monoclinic ZrMgGd2O6 in #14, (11-2) facet, against: GaAs by HSE06, as a correction to r2SCAN -> HSE06 ionization potential 7.64 eV, HSE06 electron affinity 1.50 eV
orthorhombic Ag2LiSbS4 in #31, (110) facet by r2SCAN+rVV10 -> ionization potential (IP) 5.8 eV
orthorhombic SrB2S4 in #66 by r²SCAN -> net spin moment 0.0 Bohr magnetons per atom
hexagonal Hf2SbN in #194 by r²SCAN -> ΔE_f -1.1 eV/atom
tetragonal Al2CuRu in #123, (102) facet by r²SCAN -> workfunction 4.8 eV
tetragonal WNa5SbSe2S6 in #82, element: Na, temperature: 600, vacancies: 2 by PET-MAD corrected by r2SCAN, by classical dynamics -> log₁₀ of the sodium self-diffusion coefficient (or its upper limit) from molecular dynamics with a DFT-corrected interatomic potential at 600 K with 2% of Na sites vacant -4.72 cm²/s, log Na-ion conductivity (or upper bound) at 600 K with 2% Na vacancies 0.27 log₁₀ of S/cm, Arrhenius barrier E_act for Na diffusion at a vacancy fraction of 2% on Na sites, by MD with a DFT-corrected force field 0.13 eV
hexagonal ZnNb2C in #194 by r²SCAN -> bulk modulus B_0 174 GPa
orthorhombic MgK2Se2 in #72 by HSE -> calculated E_g 3.4 eV